compound	space group	system	method	remark	result
Ca2PtAu	Amm2	-	GAM	-	DOS near E<sub>F</sub> (about ±0.4 eV) 0.406 states/eV per atom
chalcopyrite zinc germanium phosphide	I-42d	Zn-site Nb, sublattice concentration 1/8	DFT-HSE06	doubtful: it includes the strain energy of another functional's geometry	energy of substitution 1.71 eV
zinc aluminum selenide	I4<sub>1</sub>/amd	Se-site Te, sublattice concentration 1/32	AM05	doubtful: it includes the strain energy of another functional's geometry	energy of substitution 0.96 eV
La<sub>2</sub>Ni<sub>3</sub>RhGe<sub>4</sub>	C222	-	DFT-r2SCAN	-	cell parameter a 5.911 Å; lattice constant b 5.958 Å; unit cell dimension c 9.882 Å
Ta<sub>3</sub>WMo<sub>4</sub>Ru<sub>4</sub>Pt<sub>4</sub>	Immm	-	DFT-PBEsol	-	DOS near E<sub>F</sub> (about ±0.4 eV) 0.708 states/eV per atom; modulus of rigidity (Hill average) 150.9 GPa; E<sub>Hill</sub> 387.0 GPa; ω<sub>max</sub>(Γ) of the simulation cell 242.6 cm^-1; energy relative to the composition-weighted average of WMoRuPt and TaMoRuPt in their Pmmm forms -4.059 meV atom⁻¹; Poisson's ratio from the Hill-averaged bulk and shear moduli 0.282
Mg<sub>3</sub>Y<sub>2</sub>Cu	R-3m	Y-site Lu, sublattice concentration 1/8	DFT-HSE06	-	DOS near E<sub>F</sub> (about ±0.4 eV) 0.666 states/eV per atom
(0 0 1)-oriented IrBiO<sub>4</sub> surface	P2<sub>1</sub>/c	7.3-Å-thick slab	DFT-HSE06	-	computed electronic band gap 0.00 eV
BaSrMg<sub>4</sub>Ti<sub>4</sub>O<sub>14</sub>	Cm	-	DFT-PBEsol	doubtful	directionally averaged hole effective mass (harmonic mean) 1.797 mₑ
Mg2WPd9	P4/mmm	neutral Mg vacancy, 48-atom cell	r²SCAN+SOC	-	DOS near E<sub>F</sub> (about ±0.4 eV) 0.695 states/eV per atom
Zr<sub>3</sub>GeO<sub>8</sub>	I-42m	Ge-site Ti, sublattice concentration 1/4	DFT-HSE06	-	computed largest E<sub>g</sub> near the Fermi energy 5.415 eV; computed gap between the highest occupied and lowest unoccupied levels 5.415 eV
(1 1 0)-oriented Li<sub>2</sub>PtAl surface	F-43m	10.6-Å-thick slab	HSE12s	doubtful: it includes the strain energy of another functional's geometry	surface energy 1.07 J/m^2
HfAu5	C2/m	(010) surface, 7.9 Å film	DFT-HSE06	-	computed electronic band gap 0.00 eV